Relaxed structures from a DFT study of these cases:
- Si3H8 adsorbed on Si(100)-(2×1), with one Cl on each dimer atom
- the reaction Cl* + Si3H8 → SiH3* + SiH2(SiH3)Cl on Si(100)-(2×1), with one Cl on each dimer atom
- the reaction Cl* + Si3H8 → H* + SiH(SiH3)2Cl on Si(100)-(2×1), with one Cl on each dimer atom

They can include metastable forms and reference structures, such as a clean host or a free molecule. Learned potentials proposed many of the starting structures, and made any amorphous part.

A slab (8 Cl, 24 H and 59 Si atoms), relaxed in r2SCAN+rVV10 with the first 32 atoms held:
91
Lattice="10.8715 0 0 0 10.8715 0 0 0 32.5" pbc="T T F"
H 0.805 0.805 6.004
H 6.24 0.804 6
H 1.913 1.913 6.004
H 7.35 1.914 6
H 3.523 3.523 6.004
H 8.958 3.522 6
H 4.63 4.63 6.004
H 10.068 4.632 6
H 0.804 6.24 6
H 6.241 6.241 6.004
H 7.348 7.348 6.004
H 1.914 7.35 6
H 3.522 8.958 6
H 8.959 8.959 6.004
H 4.632 10.068 6
H 10.066 10.066 6.004
Si 0 0 6.927
Si 5.436 0 6.927
Si 2.718 2.718 6.927
Si 8.154 2.718 6.927
Si 0 5.436 6.927
Si 5.436 5.436 6.927
Si 2.718 8.154 6.927
Si 8.154 8.154 6.927
Si 4.077 1.359 8.286
Si 9.513 1.359 8.286
Si 1.359 4.077 8.286
Si 6.795 4.077 8.286
Si 4.077 6.795 8.286
Si 9.513 6.795 8.286
Si 1.359 9.513 8.286
Si 6.795 9.513 8.286
Si 8.134 0.02 9.643
Si 5.458 2.696 9.643
Si 10.85 2.74 9.643
Si 8.175 5.415 9.643
Si 2.696 5.458 9.642
Si 0.021 8.131 9.644
Si 5.415 8.176 9.642
Si 2.739 10.85 9.644
Si 1.356 1.357 10.924
Si 4.077 4.078 10.923
Si 6.797 6.798 10.921
Si 9.511 9.512 10.926
Si 6.796 1.358 11.078
Si 9.515 4.077 11.077
Si 1.359 6.795 11.079
Si 4.078 9.511 11.077
Si 2.714 2.719 12.243
Si 5.438 5.44 12.243
Si 10.87 -0.001 12.25
Si 8.152 8.153 12.252
Si 8.156 2.716 12.474
Si 0 5.435 12.479
Si 2.719 8.152 12.476
Si 5.437 10.868 12.473
Si 9.578 1.293 13.733
Si 4.01 1.422 13.717
Si 1.425 4.011 13.732
Si 6.733 4.145 13.718
Si 4.145 6.73 13.729
Si 9.447 6.858 13.733
Si 6.86 9.447 13.735
Si 1.294 9.576 13.729
Si 2.22 0.501 14.941
Si 0.506 2.212 14.946
Si 4.939 3.217 14.924
Si 3.227 4.929 14.94
Si 7.648 5.937 14.946
Si 10.368 8.657 14.945
Si 5.938 7.65 14.951
Si 8.655 10.369 14.951
Cl 5.475 2.691 16.841
Cl 0.006 2.703 16.882
Cl 2.741 5.432 16.878
Cl 8.137 5.436 16.882
Cl 5.445 8.142 16.89
Cl 10.866 8.165 16.88
Cl 2.732 10.862 16.87
Cl 8.16 10.855 16.889
H 2.683 2.701 18.657
H 5.596 4.912 19.135
H 6.004 1.013 19.295
H 4.101 10.508 19.821
Si 3.398 2.745 19.959
H 3.619 5.92 20.084
Si 4.812 0.893 20.173
Si 4.553 4.768 20.183
H 2.376 2.665 21.04
H 5.211 4.813 21.515
H 5.28 0.794 21.579

A slab (8 Cl, 24 H and 59 Si atoms), relaxed in r2SCAN+rVV10 with the first 32 atoms held:
91
Lattice="10.8715 0 0 0 10.8715 0 0 0 32.5" pbc="T T F"
H 0.805 0.805 6.004
H 6.24 0.804 6
H 1.913 1.913 6.004
H 7.35 1.914 6
H 3.523 3.523 6.004
H 8.958 3.522 6
H 4.63 4.63 6.004
H 10.068 4.632 6
H 0.804 6.24 6
H 6.241 6.241 6.004
H 7.348 7.348 6.004
H 1.914 7.35 6
H 3.522 8.958 6
H 8.959 8.959 6.004
H 4.632 10.068 6
H 10.066 10.066 6.004
Si 0 0 6.927
Si 5.436 0 6.927
Si 2.718 2.718 6.927
Si 8.154 2.718 6.927
Si 0 5.436 6.927
Si 5.436 5.436 6.927
Si 2.718 8.154 6.927
Si 8.154 8.154 6.927
Si 4.077 1.359 8.286
Si 9.513 1.359 8.286
Si 1.359 4.077 8.286
Si 6.795 4.077 8.286
Si 4.077 6.795 8.286
Si 9.513 6.795 8.286
Si 1.359 9.513 8.286
Si 6.795 9.513 8.286
Si 8.133 0.021 9.642
Si 5.459 2.696 9.641
Si 10.85 2.741 9.643
Si 8.175 5.415 9.643
Si 2.697 5.458 9.641
Si 0.022 8.131 9.643
Si 5.415 8.175 9.642
Si 2.739 10.85 9.643
Si 1.357 1.358 10.922
Si 4.079 4.079 10.92
Si 6.795 6.794 10.923
Si 9.51 9.512 10.922
Si 6.797 1.359 11.076
Si 9.513 4.076 11.077
Si 1.359 6.795 11.076
Si 4.078 9.512 11.076
Si 10.869 0 12.243
Si 2.718 2.722 12.239
Si 5.437 5.436 12.247
Si 8.153 8.153 12.246
Si 8.154 2.717 12.476
Si 0 5.435 12.474
Si 2.72 8.151 12.473
Si 5.439 10.87 12.471
Si 9.578 1.292 13.728
Si 4.015 1.428 13.714
Si 1.427 4.013 13.724
Si 6.73 4.142 13.727
Si 4.143 6.729 13.729
Si 9.448 6.859 13.726
Si 6.861 9.446 13.729
Si 1.292 9.576 13.718
Si 2.22 0.501 14.92
Si 0.509 2.213 14.934
Si 4.932 3.219 14.94
Si 3.222 4.931 14.943
Si 7.651 5.939 14.941
Si 5.939 7.65 14.944
Si 10.37 8.657 14.938
Si 8.657 10.368 14.944
Cl 2.751 10.849 16.839
Cl 0.019 2.716 16.871
Cl 5.423 2.716 16.873
Cl 2.726 5.419 16.881
Cl 8.151 5.441 16.874
Cl 0.007 8.15 16.869
Cl 5.443 8.141 16.881
Cl 8.152 10.863 16.878
H 10.782 0.03 18.632
H 2.944 2.085 19.179
H 2.996 8.931 19.203
Si 0.6 0.046 19.947
H 1.005 3.206 20.077
H 1.072 7.767 20.067
Si 1.865 1.999 20.195
Si 1.903 8.991 20.207
H 10.426 0.037 21.009
H 2.488 2.001 21.545
H 2.514 8.994 21.561

A slab (8 Cl, 24 H and 59 Si atoms), relaxed in r2SCAN+rVV10 with the first 32 atoms held:
91
Lattice="10.8715 0 0 0 10.8715 0 0 0 32.5" pbc="T T F"
H 0.805 0.805 6.004
H 6.24 0.804 6
H 1.913 1.913 6.004
H 7.35 1.914 6
H 3.523 3.523 6.004
H 8.958 3.522 6
H 4.63 4.63 6.004
H 10.068 4.632 6
H 0.804 6.24 6
H 6.241 6.241 6.004
H 7.348 7.348 6.004
H 1.914 7.35 6
H 3.522 8.958 6
H 8.959 8.959 6.004
H 4.632 10.068 6
H 10.066 10.066 6.004
Si 0 0 6.927
Si 5.436 0 6.927
Si 2.718 2.718 6.927
Si 8.154 2.718 6.927
Si 0 5.436 6.927
Si 5.436 5.436 6.927
Si 2.718 8.154 6.927
Si 8.154 8.154 6.927
Si 4.077 1.359 8.286
Si 9.513 1.359 8.286
Si 1.359 4.077 8.286
Si 6.795 4.077 8.286
Si 4.077 6.795 8.286
Si 9.513 6.795 8.286
Si 1.359 9.513 8.286
Si 6.795 9.513 8.286
Si 8.134 0.021 9.644
Si 5.457 2.697 9.642
Si 10.85 2.74 9.644
Si 8.175 5.414 9.642
Si 2.697 5.457 9.644
Si 0.022 8.131 9.643
Si 5.415 8.176 9.643
Si 2.739 10.85 9.642
Si 1.359 1.358 10.924
Si 4.077 4.077 10.926
Si 6.795 6.792 10.922
Si 9.513 9.512 10.924
Si 6.794 1.36 11.077
Si 9.513 4.078 11.077
Si 1.359 6.796 11.079
Si 4.076 9.513 11.077
Si 2.718 2.718 12.248
Si 5.437 5.436 12.249
Si 8.154 8.149 12.245
Si 0.003 10.87 12.248
Si 5.433 0.001 12.473
Si 8.152 2.721 12.474
Si -0.001 5.437 12.477
Si 2.718 8.154 12.477
Si 9.579 1.296 13.721
Si 4.012 1.423 13.731
Si 1.424 4.013 13.728
Si 6.73 4.143 13.731
Si 4.142 6.731 13.73
Si 9.447 6.86 13.732
Si 6.858 9.445 13.719
Si 1.295 9.578 13.734
Si 2.215 0.505 14.949
Si 0.503 2.215 14.938
Si 4.932 3.221 14.944
Si 3.221 4.934 14.944
Si 7.648 5.942 14.946
Si 5.938 7.655 14.946
Si 10.364 8.662 14.943
Si 8.652 10.371 14.925
Cl 2.702 0.022 16.89
Cl 5.42 2.731 16.884
Cl 10.868 2.708 16.873
Cl 2.724 5.427 16.88
Cl 8.139 5.445 16.884
Cl 5.447 8.16 16.881
Cl 10.844 8.185 16.887
Cl 8.124 10.865 16.853
H 8.186 2.821 18.585
H 6.222 10.636 19.215
H 10.268 10.709 19.196
Si 8.205 2.169 19.922
H 5.058 1.703 20.05
H 0.493 1.808 20.053
Si 6.278 0.871 20.203
Si 10.173 0.931 20.194
H 8.188 3.247 20.951
H 6.276 0.281 21.566
H 10.185 0.335 21.554

A slab (8 Cl, 24 H and 59 Si atoms), relaxed in r2SCAN+rVV10 with the first 32 atoms held:
91
Lattice="10.8715 0 0 0 10.8715 0 0 0 32.5" pbc="T T F"
H 0.805 0.805 6.004
H 6.24 0.804 6
H 1.913 1.913 6.004
H 7.35 1.914 6
H 3.523 3.523 6.004
H 8.958 3.522 6
H 4.63 4.63 6.004
H 10.068 4.632 6
H 0.804 6.24 6
H 6.241 6.241 6.004
H 7.348 7.348 6.004
H 1.914 7.35 6
H 3.522 8.958 6
H 8.959 8.959 6.004
H 4.632 10.068 6
H 10.066 10.066 6.004
Si 0 0 6.927
Si 5.436 0 6.927
Si 2.718 2.718 6.927
Si 8.154 2.718 6.927
Si 0 5.436 6.927
Si 5.436 5.436 6.927
Si 2.718 8.154 6.927
Si 8.154 8.154 6.927
Si 4.077 1.359 8.286
Si 9.513 1.359 8.286
Si 1.359 4.077 8.286
Si 6.795 4.077 8.286
Si 4.077 6.795 8.286
Si 9.513 6.795 8.286
Si 1.359 9.513 8.286
Si 6.795 9.513 8.286
Si 8.13 0.023 9.643
Si 5.458 2.697 9.644
Si 10.851 2.74 9.643
Si 8.179 5.412 9.642
Si 2.697 5.457 9.644
Si 0.023 8.127 9.641
Si 5.414 8.177 9.641
Si 2.738 10.854 9.643
Si 1.359 1.363 10.927
Si 4.077 4.077 10.925
Si 6.797 6.795 10.916
Si 9.513 9.509 10.913
Si 6.796 1.364 11.081
Si 9.515 4.075 11.08
Si 1.356 6.79 11.081
Si 4.076 9.516 11.073
Si 5.443 5.437 12.24
Si 8.153 8.155 12.236
Si 10.865 10.868 12.235
Si 2.712 2.729 12.254
Si 5.428 0.008 12.471
Si 8.162 2.716 12.483
Si 0.003 5.425 12.485
Si 2.715 8.16 12.467
Si 9.598 1.291 13.727
Si 4.002 1.431 13.729
Si 6.736 4.148 13.728
Si 4.139 6.731 13.708
Si 9.444 6.859 13.718
Si 6.857 9.453 13.71
Si 1.291 9.587 13.717
Si 1.414 3.994 13.756
Si 2.199 0.515 14.945
Si 4.939 3.224 14.933
Si 3.228 4.939 14.933
Si 7.635 5.966 14.934
Si 5.924 7.667 14.919
Si 10.372 8.653 14.923
Si 8.661 10.359 14.92
Si 0.481 2.216 15.008
Cl 5.469 2.728 16.861
Cl 2.792 5.497 16.873
Cl 8.098 5.561 16.903
Cl 0.001 8.156 16.861
Cl 5.433 8.175 16.852
Cl 2.751 10.808 16.85
Cl 8.175 10.795 16.88
H 9.109 2.781 17.139
Si 10.587 2.741 17.174
H 0.244 4.067 17.568
H 0.171 1.695 18.125
H 2.62 2.734 18.255
Si 2.632 2.912 19.724
H 1.098 5.687 19.734
Cl 4.478 3.68 20.243
H 10.513 3.852 20.336
H 2.497 1.579 20.36
Si 1.009 4.413 20.491
H 1.261 4.676 21.93

A slab (8 Cl, 24 H and 59 Si atoms), relaxed in r2SCAN+rVV10 with the first 32 atoms held:
91
Lattice="10.8715 0 0 0 10.8715 0 0 0 32.5" pbc="T T F"
H 0.805 0.805 6.004
H 6.24 0.804 6
H 1.913 1.913 6.004
H 7.35 1.914 6
H 3.523 3.523 6.004
H 8.958 3.522 6
H 4.63 4.63 6.004
H 10.068 4.632 6
H 0.804 6.24 6
H 6.241 6.241 6.004
H 7.348 7.348 6.004
H 1.914 7.35 6
H 3.522 8.958 6
H 8.959 8.959 6.004
H 4.632 10.068 6
H 10.066 10.066 6.004
Si 0 0 6.927
Si 5.436 0 6.927
Si 2.718 2.718 6.927
Si 8.154 2.718 6.927
Si 0 5.436 6.927
Si 5.436 5.436 6.927
Si 2.718 8.154 6.927
Si 8.154 8.154 6.927
Si 4.077 1.359 8.286
Si 9.513 1.359 8.286
Si 1.359 4.077 8.286
Si 6.795 4.077 8.286
Si 4.077 6.795 8.286
Si 9.513 6.795 8.286
Si 1.359 9.513 8.286
Si 6.795 9.513 8.286
Si 8.133 0.021 9.644
Si 5.458 2.696 9.642
Si 10.85 2.74 9.644
Si 8.174 5.415 9.643
Si 2.697 5.458 9.643
Si 0.022 8.131 9.643
Si 5.415 8.176 9.644
Si 2.739 10.85 9.643
Si 1.358 1.357 10.924
Si 4.079 4.077 10.923
Si 6.795 6.795 10.924
Si 9.511 9.511 10.924
Si 6.794 1.359 11.078
Si 9.512 4.077 11.077
Si 1.359 6.796 11.077
Si 4.077 9.513 11.078
Si 2.72 2.718 12.244
Si 5.438 5.435 12.249
Si 8.152 8.153 12.25
Si 0 10.868 12.246
Si 5.436 0 12.476
Si 8.152 2.718 12.475
Si 10.87 5.437 12.474
Si 2.718 8.154 12.477
Si 9.576 1.29 13.723
Si 4.012 1.426 13.728
Si 1.426 4.014 13.722
Si 6.73 4.142 13.731
Si 4.142 6.73 13.729
Si 9.447 6.859 13.731
Si 6.86 9.448 13.732
Si 1.293 9.578 13.731
Si 2.215 0.505 14.942
Si 0.501 2.216 14.929
Si 4.932 3.222 14.945
Si 3.219 4.933 14.941
Si 7.65 5.939 14.947
Si 5.938 7.651 14.947
Si 10.367 8.657 14.945
Si 8.655 10.371 14.946
Cl 2.717 0.006 16.875
Cl 5.426 2.73 16.882
Cl 10.842 2.736 16.851
Cl 2.719 5.431 16.876
Cl 8.141 5.447 16.886
Cl 5.44 8.142 16.884
Cl 10.862 8.159 16.879
Cl 8.151 10.868 16.88
H 0.122 10.83 18.744
H 2.679 2.637 18.798
H 9.994 3.401 19.683
Si 10.528 0.302 20.109
Si 2.255 3.128 20.132
H 2.463 4.598 20.189
H 9.092 10.817 20.231
Si 0.018 2.572 20.535
H 0.43 10.361 21.084
H 3.11 2.489 21.165
H 10.558 2.872 21.956

A slab (8 Cl, 24 H and 59 Si atoms), relaxed in r2SCAN+rVV10 with the first 32 atoms held:
91
Lattice="10.8715 0 0 0 10.8715 0 0 0 32.5" pbc="T T F"
H 0.805 0.805 6.004
H 6.24 0.804 6
H 1.913 1.913 6.004
H 7.35 1.914 6
H 3.523 3.523 6.004
H 8.958 3.522 6
H 4.63 4.63 6.004
H 10.068 4.632 6
H 0.804 6.24 6
H 6.241 6.241 6.004
H 7.348 7.348 6.004
H 1.914 7.35 6
H 3.522 8.958 6
H 8.959 8.959 6.004
H 4.632 10.068 6
H 10.066 10.066 6.004
Si 0 0 6.927
Si 5.436 0 6.927
Si 2.718 2.718 6.927
Si 8.154 2.718 6.927
Si 0 5.436 6.927
Si 5.436 5.436 6.927
Si 2.718 8.154 6.927
Si 8.154 8.154 6.927
Si 4.077 1.359 8.286
Si 9.513 1.359 8.286
Si 1.359 4.077 8.286
Si 6.795 4.077 8.286
Si 4.077 6.795 8.286
Si 9.513 6.795 8.286
Si 1.359 9.513 8.286
Si 6.795 9.513 8.286
Si 8.134 0.021 9.643
Si 5.458 2.696 9.641
Si 10.85 2.74 9.643
Si 8.176 5.414 9.641
Si 2.697 5.457 9.643
Si 0.023 8.13 9.642
Si 5.414 8.176 9.642
Si 2.739 10.85 9.642
Si 1.359 1.358 10.922
Si 4.077 4.077 10.923
Si 6.795 6.793 10.919
Si 9.513 9.511 10.923
Si 6.794 1.36 11.076
Si 9.514 4.078 11.076
Si 1.359 6.795 11.078
Si 4.076 9.512 11.075
Si 2.718 2.718 12.244
Si 5.437 5.436 12.244
Si 8.154 8.149 12.242
Si 0.003 10.869 12.244
Si 5.433 0 12.47
Si 8.153 2.72 12.471
Si 0 5.437 12.476
Si 2.718 8.154 12.475
Si 9.58 1.297 13.718
Si 4.011 1.424 13.726
Si 1.425 4.012 13.725
Si 6.73 4.144 13.726
Si 4.143 6.73 13.726
Si 9.446 6.859 13.73
Si 6.857 9.443 13.715
Si 1.295 9.579 13.73
Si 2.215 0.505 14.943
Si 0.503 2.215 14.936
Si 4.933 3.222 14.938
Si 3.221 4.933 14.939
Si 7.648 5.94 14.944
Si 5.938 7.652 14.942
Si 10.364 8.662 14.94
Si 8.652 10.37 14.917
Cl 8.117 10.862 16.845
Cl 2.713 0.017 16.88
Cl 5.429 2.733 16.876
Cl 10.863 2.708 16.868
Cl 2.722 5.429 16.873
Cl 8.141 5.437 16.878
Cl 5.443 8.159 16.874
Cl 10.841 8.191 16.885
H 8.232 2.587 18.708
H 5.725 10.829 19.008
H 0.017 0.393 19.223
H 9.132 9.681 19.693
Si 8.11 1.818 19.977
Si 9.72 0.112 20.096
Si 5.97 0.887 20.141
H 4.908 1.927 20.134
H 8.32 2.765 21.106
H 5.869 0.117 21.408
H 10.19 10.865 21.5

A slab (7 Cl, 19 H and 57 Si atoms), relaxed in r2SCAN+rVV10 with the first 32 atoms held:
83
Lattice="10.8715 0 0 0 10.8715 0 0 0 32.5" pbc="T T F"
H 0.805 0.805 6.004
H 6.24 0.804 6
H 1.913 1.913 6.004
H 7.35 1.914 6
H 3.523 3.523 6.004
H 8.958 3.522 6
H 4.63 4.63 6.004
H 10.068 4.632 6
H 0.804 6.24 6
H 6.241 6.241 6.004
H 7.348 7.348 6.004
H 1.914 7.35 6
H 3.522 8.958 6
H 8.959 8.959 6.004
H 4.632 10.068 6
H 10.066 10.066 6.004
Si 0 0 6.927
Si 5.436 0 6.927
Si 2.718 2.718 6.927
Si 8.154 2.718 6.927
Si 0 5.436 6.927
Si 5.436 5.436 6.927
Si 2.718 8.154 6.927
Si 8.154 8.154 6.927
Si 4.077 1.359 8.286
Si 9.513 1.359 8.286
Si 1.359 4.077 8.286
Si 6.795 4.077 8.286
Si 4.077 6.795 8.286
Si 9.513 6.795 8.286
Si 1.359 9.513 8.286
Si 6.795 9.513 8.286
Si 8.133 0.022 9.641
Si 5.46 2.696 9.645
Si 10.849 2.741 9.645
Si 8.178 5.413 9.642
Si 2.697 5.457 9.641
Si 0.023 8.128 9.644
Si 5.414 8.176 9.642
Si 2.736 10.854 9.642
Si 1.358 1.362 10.927
Si 4.075 4.077 10.921
Si 6.796 6.793 10.918
Si 9.513 9.512 10.917
Si 6.804 1.362 11.079
Si 9.513 4.078 11.082
Si 1.357 6.785 11.08
Si 4.073 9.516 11.072
Si 10.864 0.001 12.241
Si 2.711 2.73 12.248
Si 5.438 5.435 12.24
Si 8.155 8.153 12.237
Si 5.434 0.007 12.463
Si 8.164 2.716 12.486
Si 0.002 5.425 12.49
Si 2.712 8.155 12.465
Si 9.603 1.3 13.74
Si 4.014 1.435 13.713
Si 6.729 4.143 13.727
Si 4.139 6.734 13.71
Si 9.448 6.865 13.725
Si 6.854 9.45 13.708
Si 1.286 9.577 13.714
Si 1.412 3.987 13.757
Si 2.221 0.502 14.91
Si 4.925 3.232 14.938
Si 3.215 4.945 14.926
Si 7.64 5.954 14.925
Si 5.931 7.659 14.924
Si 10.358 8.669 14.938
Si 8.643 10.377 14.918
Si 0.507 2.199 15.02
Cl 8.092 0.02 16.841
Cl 2.804 10.811 16.815
Cl 5.406 2.747 16.883
Cl 2.72 5.493 16.854
Cl 8.119 5.493 16.878
Cl 5.45 8.145 16.866
Cl 10.847 8.197 16.884
Si 0.136 2.419 17.333
H 9.82 3.255 17.614
H 10.806 1.046 17.85
H 1.352 3.007 17.94

A slab (7 Cl, 19 H and 57 Si atoms), relaxed in r2SCAN+rVV10 with the first 32 atoms held:
83
Lattice="10.8715 0 0 0 10.8715 0 0 0 32.5" pbc="T T F"
H 0.805 0.805 6.004
H 6.24 0.804 6
H 1.913 1.913 6.004
H 7.35 1.914 6
H 3.523 3.523 6.004
H 8.958 3.522 6
H 4.63 4.63 6.004
H 10.068 4.632 6
H 0.804 6.24 6
H 6.241 6.241 6.004
H 7.348 7.348 6.004
H 1.914 7.35 6
H 3.522 8.958 6
H 8.959 8.959 6.004
H 4.632 10.068 6
H 10.066 10.066 6.004
Si 0 0 6.927
Si 5.436 0 6.927
Si 2.718 2.718 6.927
Si 8.154 2.718 6.927
Si 0 5.436 6.927
Si 5.436 5.436 6.927
Si 2.718 8.154 6.927
Si 8.154 8.154 6.927
Si 4.077 1.359 8.286
Si 9.513 1.359 8.286
Si 1.359 4.077 8.286
Si 6.795 4.077 8.286
Si 4.077 6.795 8.286
Si 9.513 6.795 8.286
Si 1.359 9.513 8.286
Si 6.795 9.513 8.286
Si 8.132 0.022 9.641
Si 5.46 2.696 9.644
Si 10.849 2.741 9.645
Si 8.178 5.413 9.642
Si 2.697 5.457 9.641
Si 0.023 8.128 9.643
Si 5.413 8.176 9.642
Si 2.736 10.854 9.642
Si 1.358 1.362 10.927
Si 4.075 4.077 10.921
Si 6.796 6.793 10.918
Si 9.513 9.512 10.917
Si 6.803 1.363 11.078
Si 9.513 4.078 11.082
Si 1.357 6.785 11.08
Si 4.073 9.516 11.072
Si 10.864 0.001 12.24
Si 2.711 2.73 12.248
Si 5.438 5.435 12.239
Si 8.155 8.153 12.237
Si 5.434 0.008 12.463
Si 8.164 2.717 12.486
Si 0.002 5.426 12.489
Si 2.712 8.155 12.464
Si 9.603 1.3 13.739
Si 4.014 1.435 13.713
Si 6.729 4.144 13.727
Si 4.139 6.734 13.708
Si 9.447 6.865 13.725
Si 6.854 9.45 13.706
Si 1.286 9.577 13.714
Si 1.412 3.987 13.756
Si 2.22 0.502 14.91
Si 4.925 3.232 14.937
Si 3.215 4.945 14.925
Si 7.638 5.956 14.925
Si 5.929 7.66 14.922
Si 10.358 8.67 14.937
Si 8.643 10.377 14.917
Si 0.507 2.199 15.019
Cl 8.091 0.019 16.84
Cl 2.8 10.814 16.817
Cl 5.407 2.747 16.882
Cl 2.721 5.495 16.852
Cl 8.113 5.499 16.88
Cl 5.447 8.149 16.863
Cl 10.847 8.197 16.883
Si 0.132 2.427 17.33
H 9.817 3.268 17.601
H 10.797 1.057 17.855
H 1.346 3.017 17.938

A slab (7 Cl, 17 H and 56 Si atoms), relaxed in r2SCAN+rVV10 with the first 32 atoms held:
80
Lattice="10.8715 0 0 0 10.8715 0 0 0 32.5" pbc="T T F"
H 0.805 0.805 6.004
H 6.24 0.804 6
H 1.913 1.913 6.004
H 7.35 1.914 6
H 3.523 3.523 6.004
H 8.958 3.522 6
H 4.63 4.63 6.004
H 10.068 4.632 6
H 0.804 6.24 6
H 6.241 6.241 6.004
H 1.914 7.35 6
H 7.348 7.348 6.004
H 3.522 8.958 6
H 8.959 8.959 6.004
H 4.632 10.068 6
H 10.066 10.066 6.004
Si 0 0 6.927
Si 5.436 0 6.927
Si 2.718 2.718 6.927
Si 8.154 2.718 6.927
Si 0 5.436 6.927
Si 5.436 5.436 6.927
Si 2.718 8.154 6.927
Si 8.154 8.154 6.927
Si 4.077 1.359 8.286
Si 9.513 1.359 8.286
Si 1.359 4.077 8.286
Si 6.795 4.077 8.286
Si 4.077 6.795 8.286
Si 9.513 6.795 8.286
Si 1.359 9.513 8.286
Si 6.795 9.513 8.286
Si 8.133 0.02 9.643
Si 5.457 2.696 9.642
Si 10.848 2.74 9.644
Si 8.176 5.415 9.642
Si 2.696 5.458 9.642
Si 0.022 8.132 9.643
Si 5.413 8.177 9.644
Si 2.739 10.849 9.642
Si 1.358 1.358 10.92
Si 4.076 4.077 10.919
Si 6.795 6.795 10.92
Si 9.515 9.511 10.925
Si 6.795 1.358 11.075
Si 9.512 4.08 11.08
Si 1.359 6.795 11.078
Si 4.074 9.513 11.08
Si 2.719 2.715 12.238
Si 5.438 5.435 12.238
Si 8.156 8.15 12.246
Si 0.004 10.87 12.246
Si 5.433 0.004 12.472
Si 8.15 2.721 12.473
Si 0.003 5.437 12.478
Si 2.717 8.15 12.479
Si 9.579 1.296 13.718
Si 4.015 1.437 13.723
Si 1.432 4.009 13.723
Si 6.716 4.138 13.724
Si 4.145 6.721 13.723
Si 9.449 6.86 13.734
Si 6.857 9.447 13.718
Si 1.294 9.576 13.734
Si 2.222 0.509 14.931
Si 0.505 2.214 14.933
Si 3.233 4.92 14.942
Si 7.645 5.931 14.931
Si 5.94 7.648 14.932
Si 10.359 8.666 14.946
Si 8.648 10.377 14.928
Si 4.939 3.214 14.964
H 5.304 2.848 16.36
Cl 8.118 0.036 16.85
Cl 2.749 0.051 16.872
Cl 0.011 2.708 16.87
Cl 8.106 5.404 16.871
Cl 2.699 5.454 16.863
Cl 5.446 8.143 16.87
Cl 10.844 8.183 16.888

A molecule (1 Cl, 7 H and 3 Si atoms), relaxed in r2SCAN+rVV10:
11
pbc="F F F"
Cl 0.107 -0.898 -2.505
Si 0.438 0.197 -0.772
H 1.444 1.242 -1.096
Si 1.276 -1.253 0.858
H 0.271 -2.307 1.141
H 2.535 -1.888 0.393
H 1.543 -0.49 2.104
Si -1.58 1.191 -0.139
H -2.098 2.056 -1.227
H -1.36 2.014 1.078
H -2.576 0.135 0.165
